Computed values

LDA predicts that Pd3Cd3Sb2 [Pm] (+3% biaxial strain in the (010) plane) has a mean atomic volume of 19.1 Å3/atom. revTPSS predicts that Cu2CoAl [P3m1] (on the lattice of Ir2CoAl) (remark: doubtful) has a net spin moment of 0.32 μ_B/atom.